First-principles data

[transition-state theory on HSE06-D3(BJ)//r2SCAN+rVV10] non-crystalline SiO2 with 4.1 surface OH groups per square nanometer, reaction O-[C3H9Si]* + InCp → O-In* + [C3H9Si]C5H5 (InCp = (cyclopentadienyl)indium) at a full inhibitor layer of (dimethylamino)trimethylsilane (bound by SiMe3(NMe2) + H* → SiC3H9* + C2H7N; 2.8 per nm²), 1.45 nm² cell, gas at 10 Pa (remark: not checked against measurements; one patch of a glass that a learned potential made; the slab has a lower form; with estimated vibrations): lg(k/s⁻¹) for the reaction starting from the adsorbed state, 250 °C = -10.9